At the PBEsol on HSE06 geometries level, the Ta(Al) defect in wurtzite AlN (charge -1, spin 3/2, about Cs symmetry) (remark: sensitive to the k-mesh) shows a spin population summed over all Al atoms of 0.70 electrons, a spin population summed over all N atoms of 0.83 electrons and a spin population summed over all Ta atoms of 1.48 electrons. At the DD-PBE0 on HSE06 geometries level, Al(Hf)–Cu(i) in baddeleyite-type HfO2 (charge +3, spin 1/2, about C1 symmetry) shows a spin population summed over all Al atoms of 0.00 electrons, a spin population summed over all Cu atoms of 0.00 electrons, a spin population summed over all Hf atoms of -0.03 electrons and a spin population summed over all O atoms of 1.03 electrons.